| Formula | Symmetry | Method | ΔHf [eV per atom] |
|---|---|---|---|
| CoPd2Si6 | P-3m1 | SCAN | -0.30 |